DFT results

Calculations on In₃₁TiTe₁₆S₃₂ (P1, No. 1) with r2SCAN+rVV10 yield a density of 4.49 g/cm³, an energy above competing phases of 55 meV/atom, a cohesive energy of 3.45 eV/atom and a states at Fermi level of 0.00 per eV per atom.
Calculations on the (510) surface of Ni3Sn4 (C2/m) (no spin) with r2SCAN meta-GGA yield a work function of 4.47 eV.